Calculated properties

the Pt$_3$Al–a-Al$_2$O$_3$ interface was studied in DFT (r2SCAN) (remark: a learned potential made the glass), where its vacuum work function of the electrode cleaved from the insulator equals 4.95 eV and its work of separation W$_{sep}$ without relaxation equals 1.53 J/m².
Within r2SCAN+rVV10, monolayer AlOCl stacked on monolayer Mo$_{0.75}$W$_{0.25}$Se$_2$ is found to have an interfacial binding energy (E$_b$) of 12.8 meV/Å², a vdW gap width of 3.48 Å and an interfacial dipole shift of -0.105 eV.